Relaxed structures from a DFT study of Co on Mg's site in MgZnO2 (Pmc21)

They can include metastable forms and reference structures, such as a clean host or a free molecule. Learned potentials proposed many of the starting structures, and made any amorphous part.

A periodic cell (CoMg39O80Zn40, charge +2, atomic moments summing to 4.8 μB), relaxed in r2SCAN:
160
Lattice="13.0582 0 0 6.5291 5.614 -10.3053 6.5291 11.228 5.1527" pbc="T T T"
Mg 9.802 4.646 -7.714
Mg 16.314 4.643 -7.714
Mg 6.528 4.658 -7.682
Mg 13.058 4.652 -7.725
Zn 11.438 7.496 -7.718
Zn 14.673 7.493 -7.717
Mg 9.804 10.282 -7.714
Mg 13.057 10.278 -7.724
Mg 16.309 10.282 -7.716
Mg 19.586 10.292 -7.705
Zn 8.156 7.487 -7.632
Zn 17.95 7.487 -7.632
O 17.951 9.363 -7.161
O 21.22 9.363 -7.16
O 6.524 6.53 -7.12
O 9.784 6.533 -7.146
O 13.055 6.525 -7.126
O 16.326 6.529 -7.145
O 11.427 9.369 -7.136
O 14.686 9.368 -7.137
O 13.055 12.152 -7.116
O 16.313 12.152 -7.118
O 19.585 12.157 -7.122
O 22.857 12.152 -7.117
Zn 4.891 3.733 -5.153
Zn 8.164 3.734 -5.154
Zn 11.433 3.744 -5.161
Zn 14.682 3.742 -5.161
Mg 9.802 6.562 -5.152
Mg 13.057 6.567 -5.151
Mg 16.311 6.561 -5.151
Mg 19.588 12.19 -5.151
Zn 14.766 14.935 -5.174
Zn 24.408 14.935 -5.173
Mg 6.527 6.559 -5.123
Zn 8.166 9.359 -5.142
Zn 11.427 9.354 -5.141
Zn 14.683 9.355 -5.142
Zn 17.945 9.358 -5.143
Mg 13.059 12.174 -5.147
Mg 16.322 12.18 -5.145
Mg 22.854 12.18 -5.145
Zn 17.968 14.97 -5.142
Zn 21.206 14.971 -5.146
O 6.528 4.68 -4.562
O 9.799 4.684 -4.558
O 16.315 4.683 -4.556
O 8.166 7.468 -4.582
O 11.425 7.468 -4.565
O 14.688 7.469 -4.566
O 17.947 7.468 -4.582
O 9.793 10.309 -4.552
O 16.32 10.309 -4.552
O 19.585 10.306 -4.577
O 11.438 13.107 -4.556
O 14.68 13.106 -4.557
O 17.951 13.094 -4.567
O 21.225 13.095 -4.567
O 13.058 16.049 -4.594
O 13.058 4.688 -4.547
O 13.056 10.311 -4.542
O 16.312 15.932 -4.534
O 19.588 15.932 -4.542
O 22.862 15.933 -4.535
Zn 4.907 1.867 -2.575
Zn 8.152 1.868 -2.576
Zn 11.364 1.898 -2.604
Zn 14.755 1.899 -2.605
Mg 6.528 4.645 -2.583
Mg 9.788 4.661 -2.584
Mg 13.058 4.669 -2.586
Mg 16.326 4.661 -2.583
Zn 8.162 7.479 -2.582
Zn 11.423 7.485 -2.574
Zn 14.684 7.485 -2.574
Zn 17.947 7.478 -2.582
Mg 9.796 10.263 -2.576
Mg 13.059 10.263 -2.568
Mg 16.321 10.263 -2.576
Mg 19.588 10.259 -2.602
Zn 11.432 13.079 -2.556
Zn 14.692 13.08 -2.557
Zn 17.959 13.085 -2.583
Zn 21.224 13.084 -2.584
O 4.889 3.745 -1.988
O 8.167 3.745 -1.989
O 11.434 3.736 -1.972
O 14.681 3.736 -1.97
O 6.526 6.521 -1.992
O 9.792 6.522 -1.973
O 13.055 6.522 -1.962
O 16.317 6.522 -1.973
O 8.158 9.361 -1.998
O 11.425 9.361 -1.982
O 14.692 9.361 -1.982
O 17.959 9.361 -1.998
O 9.794 12.14 -1.975
O 13.062 12.139 -1.965
O 16.328 12.141 -1.976
O 19.59 12.132 -1.995
O 11.43 14.978 -2.005
O 14.686 14.98 -2.006
O 17.958 14.968 -1.987
O 21.215 14.967 -1.987
Mg 3.28 0.939 0.007
Mg 9.779 0.94 0.007
Co 13.058 0.945 -0.001
Mg 6.53 0.963 0.013
Zn 4.91 3.749 -0.001
Zn 8.151 3.751 -0.002
Zn 11.434 3.818 -0.005
Zn 14.691 3.816 -0.003
Mg 6.529 6.574 -0.015
Mg 9.792 6.576 0.001
Mg 13.059 6.591 0.008
Mg 16.325 6.576 0.001
Zn 8.168 9.357 -0.014
Zn 11.432 9.355 0.006
Zn 14.694 9.355 0.006
Zn 17.961 9.358 -0.015
Mg 9.794 12.173 -0.009
Mg 13.061 12.174 0.009
Mg 16.328 12.173 -0.009
Mg 19.59 12.169 -0.04
O 1.513 1.812 0.562
O 11.546 1.812 0.561
O 4.879 1.865 0.592
O 8.18 1.866 0.593
O 3.26 4.681 0.61
O 6.53 4.702 0.604
O 9.804 4.68 0.608
O 13.062 4.693 0.619
O 8.158 7.479 0.588
O 11.422 7.472 0.6
O 14.696 7.472 0.6
O 17.959 7.479 0.588
O 9.792 10.309 0.603
O 13.062 10.305 0.615
O 16.334 10.308 0.603
O 19.592 10.322 0.62
O 11.42 13.081 0.593
O 14.702 13.082 0.592
O 17.977 13.075 0.605
O 21.204 13.074 0.604
Zn 4.896 7.472 2.569
Zn 8.155 7.471 2.569
Zn 11.42 7.491 2.588
Zn 14.692 7.491 2.588
Mg 6.529 10.234 2.564
Mg 9.8 10.267 2.564
Mg 13.058 10.27 2.586
Mg 16.317 10.267 2.564
O 8.157 9.376 3.176
O 11.42 9.375 3.179
O 14.697 9.376 3.177
O 17.959 9.376 3.178
O 9.776 12.142 3.199
O 13.058 12.147 3.192
O 16.341 12.143 3.199
O 19.588 12.15 3.321

A periodic cell (CoMg15O32Zn16, charge +2, net moment 5 μB), relaxed in HSE06:
64
Lattice="-6.5291 5.614 5.1527 -6.5291 5.614 -5.1527 -6.5291 -5.614 5.1527" pbc="T T T"
Mg -9.79 4.667 -2.569
Mg -6.526 4.67 -2.538
O -8.153 3.76 -2.006
O -4.9 3.759 -2.006
O -9.782 6.546 -1.986
Mg -9.768 0.93 -0.01
Mg -3.285 0.93 -0.01
Mg -6.526 0.97 0.009
Zn -8.153 3.749 -0.013
Zn -4.899 3.749 -0.013
Zn -11.442 3.814 -0.021
Mg -13.055 6.581 0.001
Mg -9.796 6.56 0.001
Zn -11.334 9.324 -0.03
O -11.561 1.788 0.537
O -13.055 10.459 0.548
O -8.179 1.875 0.587
O -4.874 1.876 0.587
O -13.055 4.696 0.617
O -9.806 4.674 0.59
O -6.526 4.706 0.617
O -11.426 7.492 0.593
Mg -9.791 -0.947 2.584
Mg -6.526 -0.942 2.561
Zn -8.151 1.868 2.571
Zn -4.901 1.868 2.571
Mg -6.526 4.613 2.571
Mg -13.055 4.671 2.595
Mg -9.793 4.658 2.564
Zn -14.675 7.483 2.587
Zn -11.435 7.483 2.587
Zn -14.683 1.868 2.66
Zn -11.427 1.868 2.66
O -8.151 -1.869 3.172
O -4.901 -1.869 3.172
O -13.055 0.923 3.177
O -9.799 0.932 3.167
O -6.526 0.923 3.179
O -14.69 3.741 3.15
O -11.42 3.741 3.15
O -8.159 3.759 3.172
O -4.893 3.759 3.172
O -16.326 6.53 3.182
O -13.055 6.539 3.188
O -9.784 6.53 3.182
Co -6.526 -4.674 5.133
Zn -8.14 -1.801 5.131
Zn -8.247 3.71 5.122
Zn -14.673 3.752 5.148
Zn -11.438 3.752 5.148
Mg -13.055 0.95 5.15
Mg -9.785 0.946 5.153
O -8.02 -3.827 5.689
O -9.775 -0.94 5.743
O -14.682 1.856 5.749
O -11.429 1.856 5.749
O -8.156 1.878 5.745
O -13.055 4.7 5.745
O -16.313 4.696 5.763
O -9.797 4.696 5.763
Mg -9.789 -0.956 7.717
Zn -14.768 1.912 7.697
Zn -11.342 1.912 7.697
O -13.055 0.924 8.484

A periodic cell (CoMg15O32Zn16, charge +1, net moment 4 μB), relaxed in HSE06:
64
Lattice="-6.5291 5.614 5.1527 -6.5291 5.614 -5.1527 -6.5291 -5.614 5.1527" pbc="T T T"
Mg -9.793 4.661 -2.571
Mg -6.524 4.668 -2.56
O -8.154 3.759 -1.998
O -4.896 3.759 -1.997
O -9.784 6.541 -1.985
Mg -9.778 0.937 -0.01
Mg -3.277 0.939 -0.013
Co -13.063 0.959 0.006
Mg -6.527 0.964 0.005
Zn -8.153 3.749 -0.006
Zn -11.435 3.765 -0.007
Zn -4.899 3.752 -0.006
Mg -13.053 6.574 -0.001
Mg -9.795 6.562 -0.001
Zn -11.381 9.349 -0.017
O -11.491 1.799 0.57
O -8.171 1.87 0.588
O -4.882 1.872 0.586
O -13.052 4.693 0.61
O -9.803 4.677 0.595
O -6.527 4.707 0.616
O -11.424 7.488 0.586
O -13.032 10.396 0.582
Mg -9.789 -0.947 2.579
Mg -6.525 -0.948 2.566
Zn -14.686 1.867 2.605
Zn -11.423 1.866 2.62
Zn -8.153 1.872 2.577
Zn -4.899 1.873 2.574
Mg -13.054 4.665 2.588
Mg -9.792 4.658 2.571
Mg -6.529 4.652 2.584
Zn -14.683 7.485 2.581
Zn -11.432 7.486 2.579
O -14.689 3.741 3.15
O -8.155 -1.862 3.164
O -4.899 -1.867 3.173
O -13.058 0.925 3.174
O -9.794 0.928 3.177
O -6.525 0.921 3.177
O -11.421 3.743 3.157
O -8.157 3.759 3.171
O -4.895 3.761 3.164
O -16.326 6.534 3.175
O -13.057 6.536 3.182
O -9.792 6.532 3.174
Zn -8.148 -1.828 5.136
Mg -13.056 0.954 5.147
Zn -14.679 3.744 5.146
Zn -8.182 3.744 5.143
Mg -9.786 0.958 5.159
Zn -11.425 3.746 5.152
O -8.093 -3.788 5.688
O -9.781 -0.927 5.747
O -14.685 1.856 5.745
O -8.151 1.881 5.742
O -13.053 4.696 5.746
O -11.429 1.858 5.752
O -16.311 4.693 5.757
O -9.788 4.695 5.759
Mg -9.789 -0.953 7.721
Zn -14.729 1.892 7.714
Zn -11.402 1.885 7.725
O -13.072 0.933 8.422

A periodic cell (CoMg15O32Zn16, net moment 3 μB), relaxed in HSE06:
64
Lattice="-6.5291 5.614 5.1527 -6.5291 5.614 -5.1527 -6.5291 -5.614 5.1527" pbc="T T T"
Mg -9.787 4.66 -2.577
Mg -6.526 4.665 -2.581
O -8.155 3.757 -1.987
O -4.897 3.757 -1.986
O -9.789 6.532 -1.976
Mg -9.797 0.957 -0.005
Mg -6.527 0.963 -0.001
Mg -3.255 0.957 -0.004
Zn -8.159 3.744 0.002
Zn -4.893 3.744 0.002
Zn -11.428 3.751 -0.002
Mg -9.79 6.574 -0.002
Zn -11.413 9.358 -0.001
O -11.417 1.874 0.6
O -8.163 1.859 0.586
O -4.89 1.859 0.586
O -13.055 4.707 0.6
O -9.792 4.7 0.598
O -6.526 4.694 0.603
O -11.421 7.476 0.589
O -13.056 10.292 0.599
Mg -9.795 -0.954 2.575
Mg -6.526 -0.956 2.573
Zn -14.68 1.87 2.586
Zn -11.429 1.87 2.587
Zn -8.161 1.871 2.575
Zn -4.891 1.87 2.575
Mg -13.055 4.66 2.574
Mg -9.79 4.659 2.571
Mg -6.526 4.656 2.58
Zn -14.685 7.489 2.577
Zn -11.425 7.489 2.577
O -8.161 -1.854 3.164
O -4.892 -1.854 3.164
O -13.055 0.916 3.194
O -9.791 0.918 3.177
O -6.526 0.918 3.174
O -14.687 3.757 3.164
O -11.423 3.757 3.164
O -8.16 3.754 3.164
O -4.892 3.753 3.164
O -16.317 6.532 3.174
O -13.055 6.532 3.177
O -9.793 6.532 3.175
Co -6.525 -4.661 5.145
Mg -6.526 0.966 5.149
Zn -8.153 -1.863 5.15
Mg -13.055 0.959 5.168
Mg -9.791 0.96 5.15
Zn -14.686 3.747 5.152
Zn -11.424 3.746 5.152
Zn -8.168 3.744 5.151
O -14.691 1.866 5.742
O -11.419 1.866 5.743
O -8.16 1.862 5.742
O -8.165 -3.741 5.751
O -9.789 -0.914 5.75
O -16.316 4.701 5.754
O -13.055 4.703 5.752
O -9.794 4.701 5.755
Mg -9.791 -0.955 7.724
Zn -14.695 1.878 7.73
Zn -11.416 1.878 7.732
O -13.056 0.924 8.302

A periodic cell (CoMg15O32Zn16, charge +3), relaxed in HSE06:
64
Lattice="-6.5291 5.614 5.1527 -6.5291 5.614 -5.1527 -6.5291 -5.614 5.1527" pbc="T T T"
Mg -9.788 4.683 -2.569
Mg -6.529 4.691 -2.504
O -8.152 3.772 -2.014
O -4.907 3.772 -2.014
O -9.778 6.56 -1.989
Zn -11.273 9.305 -0.055
Mg -9.75 0.914 -0.028
Mg -3.31 0.914 -0.028
Mg -6.53 0.983 0.009
Zn -8.155 3.756 -0.019
Zn -4.904 3.756 -0.019
Zn -11.458 3.871 -0.042
Mg -9.8 6.56 0.001
O -11.657 1.747 0.506
O -13.059 10.576 0.513
O -8.191 1.886 0.583
O -4.868 1.886 0.583
O -13.059 4.717 0.617
O -9.816 4.669 0.581
O -6.53 4.71 0.633
O -11.427 7.506 0.592
Mg -6.53 -0.926 2.548
Mg -9.801 -0.931 2.584
Zn -8.156 1.87 2.563
Zn -4.903 1.87 2.563
Mg -6.529 4.582 2.578
Mg -13.059 4.688 2.597
Mg -9.801 4.662 2.552
Zn -14.667 7.494 2.587
Zn -11.45 7.494 2.587
Zn -14.678 1.876 2.715
Zn -11.439 1.876 2.715
O -14.691 3.746 3.143
O -11.427 3.746 3.144
O -8.154 -1.852 3.169
O -4.905 -1.852 3.169
O -13.058 0.934 3.202
O -9.81 0.946 3.164
O -6.529 0.936 3.174
O -8.17 3.764 3.17
O -4.889 3.764 3.17
O -16.323 6.534 3.176
O -9.794 6.534 3.176
O -13.059 6.551 3.191
Co -6.529 -4.663 5.132
Zn -8.131 -1.742 5.111
Mg -6.529 0.99 5.147
Zn -8.315 3.692 5.097
Zn -14.663 3.762 5.143
Zn -11.454 3.762 5.143
Mg -9.788 0.947 5.154
Mg -13.059 0.95 5.172
O -7.931 -3.868 5.658
O -9.773 -0.944 5.733
O -8.161 1.892 5.744
O -13.059 4.711 5.738
O -14.685 1.863 5.755
O -11.433 1.863 5.755
O -16.306 4.701 5.765
O -9.811 4.701 5.765
Mg -9.787 -0.951 7.705
Zn -14.832 1.955 7.683
Zn -11.286 1.955 7.683
O -13.058 0.93 8.593

A periodic cell (CoMg15O32Zn16, charge -1), relaxed in HSE06:
64
Lattice="-6.5291 5.614 5.1527 -6.5291 5.614 -5.1527 -6.5291 -5.614 5.1527" pbc="T T T"
Mg -9.782 4.673 -2.551
Mg -6.498 4.667 -2.525
O -8.148 3.764 -1.97
O -4.862 3.752 -1.963
O -9.761 6.556 -1.978
Mg -3.21 0.928 -0.021
Mg -9.782 0.971 -0.001
Mg -6.494 0.959 -0.013
Zn -8.153 3.742 0.024
Zn -4.86 3.747 0.023
Zn -11.424 3.753 0.01
Mg -13.049 6.618 -0.005
Mg -9.761 6.582 -0.005
Zn -11.353 9.362 -0.02
O -8.117 1.854 0.578
O -4.86 1.856 0.575
O -11.284 1.96 0.625
O -9.762 4.73 0.592
O -6.507 4.685 0.614
O -13.04 4.753 0.605
O -11.39 7.479 0.574
O -12.985 10.134 0.685
Zn -11.436 1.87 2.531
Mg -9.78 -0.932 2.583
Mg -6.514 -0.93 2.576
Zn -14.643 1.882 2.552
Zn -8.17 1.855 2.565
Zn -4.865 1.871 2.556
Mg -16.297 4.68 2.57
Mg -13.042 4.682 2.572
Mg -9.798 4.657 2.556
Mg -6.531 4.668 2.597
Zn -14.683 7.511 2.553
Zn -11.414 7.499 2.562
O -8.146 -1.839 3.15
O -8.169 3.734 3.129
O -4.872 3.76 3.146
O -4.891 -1.834 3.168
O -13.045 0.926 3.226
O -9.79 0.925 3.202
O -6.508 0.945 3.173
O -14.67 3.768 3.165
O -11.427 3.764 3.182
O -16.3 6.548 3.174
O -9.804 6.533 3.156
O -13.05 6.558 3.167
Co -6.873 -4.98 5.127
Zn -8.122 -1.822 5.137
Zn -8.164 3.832 5.123
Mg -13.043 0.956 5.195
Mg -9.791 0.984 5.169
Zn -11.426 3.734 5.164
Zn -14.661 3.758 5.154
O -8.212 -3.655 5.742
O -14.675 1.885 5.746
O -8.16 1.907 5.724
O -9.774 -0.89 5.759
O -11.422 1.87 5.783
O -16.283 4.707 5.76
O -13.044 4.711 5.758
O -9.824 4.686 5.789
Zn -14.687 1.875 7.754
Zn -11.442 1.875 7.805
O -13.074 0.925 8.29

A periodic cell (CoMg15O32Zn16, charge -1, net moment 2 μB), relaxed in HSE06:
64
Lattice="-6.5291 5.614 5.1527 -6.5291 5.614 -5.1527 -6.5291 -5.614 5.1527" pbc="T T T"
Mg -9.778 4.667 -2.576
Mg -6.518 4.681 -2.565
O -8.148 3.759 -1.986
O -4.886 3.759 -1.989
O -9.777 6.536 -1.973
Co -13.04 0.949 -0.006
Mg -9.784 0.96 0.003
Mg -6.511 0.964 0.002
Mg -3.242 0.954 0
Zn -11.415 3.771 0.002
Zn -8.155 3.752 0.004
Zn -4.883 3.75 0.001
Mg -13.048 6.581 -0.001
Mg -9.78 6.58 -0.002
Zn -11.414 9.373 -0.001
O -11.401 1.888 0.598
O -8.148 1.864 0.585
O -4.875 1.864 0.587
O -13.046 4.714 0.605
O -9.779 4.714 0.609
O -6.518 4.697 0.611
O -11.414 7.484 0.584
O -13.051 10.298 0.618
Mg -9.787 -0.945 2.575
Mg -6.519 -0.948 2.578
Zn -14.665 1.87 2.583
Zn -11.423 1.872 2.589
Zn -8.153 1.869 2.575
Zn -4.882 1.87 2.578
Mg -16.311 4.664 2.577
Mg -13.045 4.666 2.576
Mg -9.782 4.666 2.579
Mg -6.52 4.66 2.585
Zn -14.676 7.49 2.577
Zn -11.417 7.49 2.574
O -8.153 -1.851 3.164
O -4.884 -1.85 3.167
O -13.044 0.928 3.211
O -9.785 0.922 3.184
O -6.518 0.923 3.181
O -14.677 3.76 3.163
O -11.415 3.76 3.166
O -8.153 3.753 3.166
O -4.885 3.756 3.163
O -16.305 6.534 3.185
O -13.046 6.535 3.183
O -9.786 6.537 3.183
Zn -8.144 -1.856 5.153
Mg -13.047 0.96 5.183
Mg -9.782 0.958 5.154
Zn -14.679 3.756 5.152
Zn -11.419 3.755 5.153
Zn -8.161 3.753 5.152
O -8.149 -3.737 5.746
O -14.682 1.875 5.743
O -11.408 1.872 5.743
O -8.153 1.87 5.738
O -9.783 -0.91 5.758
O -16.31 4.707 5.757
O -13.049 4.708 5.759
O -9.789 4.702 5.758
Zn -14.69 1.88 7.734
Zn -11.399 1.881 7.736
O -13.044 0.928 8.3

A periodic cell (CoMg15O32Zn16, charge +3, net moment 4 μB), relaxed in HSE06:
64
Lattice="-6.5291 5.614 5.1527 -6.5291 5.614 -5.1527 -6.5291 -5.614 5.1527" pbc="T T T"
Mg -9.79 4.657 -2.573
Mg -6.526 4.665 -2.546
O -8.15 3.758 -1.999
O -4.903 3.758 -1.999
O -9.787 6.547 -1.987
Mg -9.771 0.929 -0.015
Mg -3.281 0.929 -0.016
Mg -6.526 0.97 0.004
Zn -8.153 3.743 -0.016
Zn -4.9 3.743 -0.016
Zn -11.443 3.804 -0.023
Mg -13.055 6.586 0.018
Mg -9.795 6.564 0.011
Zn -11.336 9.329 -0.03
O -11.563 1.789 0.543
O -13.055 10.459 0.542
O -8.179 1.879 0.597
O -4.873 1.879 0.597
O -13.056 4.694 0.616
O -9.804 4.667 0.589
O -6.526 4.702 0.613
O -11.424 7.497 0.591
Mg -9.791 -0.957 2.579
Mg -6.526 -0.957 2.557
Zn -8.158 1.879 2.568
Zn -4.893 1.879 2.568
Mg -6.526 4.625 2.577
Mg -13.055 4.669 2.6
Mg -9.793 4.661 2.57
Zn -14.675 7.487 2.583
Zn -11.435 7.487 2.583
Zn -14.68 1.871 2.654
Zn -11.43 1.871 2.654
O -14.692 3.733 3.15
O -11.418 3.733 3.15
O -8.152 -1.867 3.177
O -4.9 -1.867 3.177
O -13.055 0.923 3.176
O -9.793 0.933 3.166
O -6.526 0.93 3.179
O -8.156 3.753 3.169
O -4.897 3.753 3.169
O -16.321 6.534 3.177
O -13.055 6.541 3.186
O -9.789 6.534 3.177
Co -6.526 -4.674 5.134
Zn -8.138 -1.811 5.129
Zn -14.674 3.748 5.148
Zn -11.437 3.748 5.148
Zn -8.246 3.715 5.123
Mg -13.055 0.957 5.154
Mg -9.786 0.95 5.163
O -8.018 -3.825 5.696
O -9.778 -0.948 5.742
O -14.681 1.857 5.749
O -11.429 1.857 5.749
O -8.157 1.883 5.743
O -13.055 4.7 5.742
O -16.309 4.695 5.759
O -9.802 4.695 5.759
Mg -9.788 -0.953 7.723
Zn -14.767 1.913 7.697
Zn -11.343 1.913 7.697
O -13.055 0.93 8.488

A periodic cell (CoMg15O32Zn16, charge -1, net moment 4 μB), relaxed in HSE06:
64
Lattice="-6.5291 5.614 5.1527 -6.5291 5.614 -5.1527 -6.5291 -5.614 5.1527" pbc="T T T"
Mg -9.791 4.661 -2.574
Mg -6.526 4.662 -2.57
O -8.159 3.755 -1.989
O -4.893 3.755 -1.99
O -9.79 6.531 -1.974
Mg -9.785 0.954 -0.003
Mg -6.526 0.959 -0.002
Mg -3.267 0.954 -0.004
Zn -11.428 3.756 -0.003
Zn -8.159 3.751 0.001
Zn -4.894 3.75 0.001
Mg -9.789 6.572 -0.002
Zn -11.41 9.357 -0.002
O -11.406 1.875 0.592
O -8.157 1.866 0.586
O -4.895 1.866 0.586
O -13.055 4.708 0.604
O -9.79 4.703 0.602
O -6.526 4.701 0.605
O -11.421 7.475 0.586
O -13.055 10.288 0.609
Mg -9.79 -0.953 2.578
Mg -6.526 -0.952 2.571
Zn -14.682 1.869 2.582
Zn -11.429 1.869 2.581
Zn -8.16 1.868 2.575
Zn -4.892 1.868 2.575
Mg -13.055 4.664 2.576
Mg -9.791 4.66 2.572
Mg -6.526 4.654 2.576
Zn -14.687 7.484 2.577
Zn -11.424 7.484 2.577
O -8.157 -1.857 3.162
O -4.895 -1.856 3.162
O -13.055 0.914 3.19
O -9.792 0.917 3.179
O -6.526 0.918 3.178
O -14.687 3.756 3.162
O -11.424 3.757 3.161
O -8.16 3.754 3.164
O -4.892 3.754 3.163
O -16.319 6.529 3.179
O -13.055 6.533 3.179
O -9.792 6.529 3.179
Co -6.527 -4.67 5.146
Zn -8.153 -1.858 5.15
Mg -13.055 0.959 5.161
Mg -9.792 0.959 5.151
Mg -6.526 0.962 5.151
Zn -11.424 3.75 5.152
Zn -8.171 3.743 5.151
Zn -14.686 3.75 5.152
O -8.175 -3.739 5.745
O -14.689 1.868 5.738
O -11.421 1.867 5.738
O -8.16 1.862 5.739
O -9.791 -0.911 5.754
O -16.318 4.703 5.759
O -13.055 4.704 5.754
O -9.792 4.703 5.759
Mg -9.79 -0.954 7.724
Zn -14.695 1.874 7.73
Zn -11.416 1.875 7.73
O -13.055 0.919 8.297

A periodic cell (CoMg15O32Zn16, charge +3), relaxed in DD-RSH-CAM:
64
Lattice="-6.5291 5.614 5.1527 -6.5291 5.614 -5.1527 -6.5291 -5.614 5.1527" pbc="T T T"
Mg -9.788 4.691 -2.575
Mg -6.53 4.698 -2.486
O -8.156 3.781 -2.015
O -4.903 3.781 -2.015
O -9.776 6.555 -1.98
Zn -11.456 3.89 -0.053
Zn -11.26 9.296 -0.063
Mg -9.742 0.903 -0.041
Mg -3.317 0.903 -0.041
Mg -6.529 0.982 0.003
Zn -8.159 3.748 -0.013
Zn -4.9 3.748 -0.013
Mg -9.797 6.555 0.003
O -11.681 1.723 0.492
O -13.059 10.603 0.525
O -8.194 1.873 0.578
O -4.865 1.873 0.578
O -13.059 4.726 0.611
O -9.813 4.674 0.582
O -6.53 4.706 0.637
O -11.424 7.497 0.588
Mg -6.529 -0.91 2.54
Mg -9.806 4.664 2.544
Mg -9.801 -0.923 2.578
Zn -8.163 1.865 2.561
Zn -4.896 1.865 2.561
Mg -6.53 4.567 2.575
Mg -13.059 4.697 2.588
Zn -14.663 7.499 2.586
Zn -11.454 7.499 2.586
Zn -14.674 1.878 2.744
Zn -11.443 1.878 2.744
O -14.686 3.756 3.145
O -11.431 3.756 3.145
O -8.152 -1.841 3.161
O -4.907 -1.841 3.161
O -13.058 0.931 3.229
O -9.812 0.941 3.172
O -6.529 0.94 3.177
O -8.176 3.765 3.164
O -4.883 3.765 3.164
O -16.321 6.531 3.172
O -9.796 6.532 3.173
O -13.059 6.551 3.191
Co -6.53 -4.673 5.128
Zn -8.132 -1.723 5.1
Mg -6.53 0.994 5.142
Zn -8.328 3.682 5.09
Zn -14.659 3.765 5.149
Zn -11.459 3.765 5.149
Mg -13.059 0.944 5.193
Mg -9.791 0.941 5.156
O -7.907 -3.891 5.645
O -9.776 -0.94 5.735
O -8.164 1.883 5.741
O -13.059 4.719 5.739
O -14.687 1.861 5.755
O -11.43 1.861 5.755
O -16.306 4.703 5.764
O -9.811 4.703 5.763
Mg -9.782 -0.95 7.697
Zn -14.841 1.962 7.686
Zn -11.276 1.962 7.686
O -13.058 0.906 8.616

A periodic cell (CoMg15O32Zn16, charge +3, net moment 4 μB), relaxed in DD-RSH-CAM with forces of up to 0.16 eV/Å left:
64
Lattice="-6.5291 5.614 5.1527 -6.5291 5.614 -5.1527 -6.5291 -5.614 5.1527" pbc="T T T"
O -6.526 4.933 -4.509
Mg -9.783 4.689 -2.571
Mg -6.53 4.684 -2.375
O -8.166 3.765 -2.003
O -4.893 3.765 -2.002
O -9.779 6.557 -1.982
Zn -11.166 9.189 -0.114
Mg -9.761 0.934 -0.036
Mg -3.298 0.934 -0.036
Mg -6.53 0.976 -0.006
Zn -8.165 3.736 -0.002
Zn -4.895 3.736 -0.002
Zn -11.438 3.873 -0.044
Mg -9.775 6.53 -0.001
O -11.582 1.803 0.515
O -8.184 1.863 0.577
O -4.875 1.862 0.577
O -13.059 4.705 0.608
O -9.798 4.673 0.594
O -6.53 4.714 0.602
O -11.41 7.451 0.589
Zn -8.154 1.85 2.55
Zn -4.905 1.85 2.55
Mg -9.805 4.68 2.549
Mg -9.806 -0.925 2.581
Mg -6.53 -0.916 2.559
Mg -6.529 4.602 2.55
Mg -13.059 4.694 2.579
Zn -14.674 7.487 2.59
Zn -11.443 7.487 2.59
Zn -14.686 1.899 2.723
Zn -11.431 1.899 2.724
O -8.16 -1.836 3.156
O -4.899 -1.836 3.156
O -9.809 0.943 3.171
O -6.529 0.937 3.187
O -13.058 0.952 3.21
O -14.692 3.774 3.162
O -11.425 3.774 3.162
O -8.166 3.766 3.153
O -4.893 3.765 3.152
O -16.333 6.538 3.175
O -13.059 6.548 3.184
O -9.784 6.538 3.175
Zn -8.425 3.574 5.038
Co -6.529 -4.536 5.099
Zn -8.151 -1.741 5.109
Mg -9.813 0.915 5.152
Mg -13.059 0.969 5.181
Mg -6.529 0.964 5.15
Zn -14.656 3.777 5.154
Zn -11.462 3.777 5.154
O -8.006 -3.811 5.668
O -9.79 -0.941 5.747
O -8.178 1.837 5.742
O -14.691 1.876 5.742
O -11.426 1.876 5.742
O -16.345 4.712 5.759
O -13.059 4.723 5.753
O -9.773 4.712 5.759
Mg -9.783 -0.935 7.702
Zn -14.806 1.952 7.686
Zn -11.312 1.951 7.686
O -13.059 0.931 8.509

A periodic cell (CoMg15O32Zn16, charge +2, net moment 5 μB), relaxed in DD-RSH-CAM with forces of up to 0.15 eV/Å left:
64
Lattice="-6.5291 5.614 5.1527 -6.5291 5.614 -5.1527 -6.5291 -5.614 5.1527" pbc="T T T"
Mg -9.785 4.674 -2.573
Mg -6.526 4.68 -2.524
O -8.15 3.767 -2.007
O -4.902 3.766 -2.007
O -9.78 6.544 -1.979
Mg -9.763 0.917 -0.018
Mg -3.29 0.917 -0.018
Mg -6.526 0.964 0.005
Zn -8.157 3.747 -0.009
Zn -4.896 3.747 -0.009
Zn -11.443 3.823 -0.027
Mg -9.795 6.556 0.002
Zn -11.33 9.326 -0.034
O -11.574 1.773 0.527
O -8.181 1.866 0.581
O -4.872 1.866 0.581
O -13.055 4.704 0.615
O -9.807 4.676 0.594
O -6.527 4.703 0.624
O -11.425 7.489 0.586
O -13.055 10.477 0.559
Mg -9.796 -0.94 2.579
Mg -6.526 -0.936 2.559
Zn -8.154 1.864 2.57
Zn -4.898 1.864 2.57
Mg -6.526 4.606 2.572
Mg -13.055 4.676 2.589
Mg -9.794 4.663 2.563
Zn -14.672 7.486 2.584
Zn -11.438 7.486 2.584
Zn -14.681 1.869 2.671
Zn -11.429 1.869 2.671
O -14.689 3.747 3.147
O -11.422 3.747 3.147
O -8.155 -1.858 3.164
O -4.897 -1.858 3.164
O -13.055 0.924 3.191
O -9.801 0.93 3.173
O -6.526 0.922 3.18
O -8.161 3.761 3.165
O -4.891 3.76 3.165
O -16.32 6.53 3.183
O -13.055 6.536 3.189
O -9.79 6.53 3.183
Co -6.526 -4.681 5.136
Zn -8.138 -1.791 5.125
Mg -6.526 0.967 5.148
Zn -14.669 3.75 5.149
Zn -8.252 3.711 5.119
Zn -11.441 3.75 5.15
Mg -13.055 0.942 5.159
Mg -9.786 0.941 5.154
O -8.007 -3.841 5.679
O -9.774 -0.938 5.747
O -8.157 1.875 5.739
O -13.055 4.703 5.749
O -14.681 1.85 5.75
O -11.429 1.85 5.751
O -16.309 4.695 5.763
O -9.801 4.695 5.763
Mg -9.787 -0.951 7.716
Zn -14.773 1.915 7.703
Zn -11.337 1.915 7.703
O -13.055 0.913 8.508
